Simulation summary

compound  space group  functional  E_form [eV per atom]
Pb5SnS4Se2  P-3m1  r2SCAN+rVV10  -0.67